Calculated properties

Ni(CO)$_4$* ⟶ Ni(CO)$_3$* + CO* on Ni/Si-terminated NiSi(111) with a prior CO areal density of 6.9 per nm², periodic surface cell of 1.16 square nanometres by RPBE//rev-vdW-DF2 (remark: the surface itself rearranges; the layer rearranges into a higher form than its reference, and a lower one may exist; it binds differently on the clean surface; the clean surface's value is doubtful) → TS energy shift, covered minus clean surface, gas-referenced 1.28 eV
Pd at the (11-21)[1-100] symmetric tilt grain boundary in hcp Ru, one solute atom per 0.84 nm² by RPBE (remark: only its sign in r2SCAN was checked against measurements) → change in ideal work of separation per segregant atom, Rice-Wang thermodynamic model, segregant remaining at its as-fractured site (negative if embrittling) -1.16 eV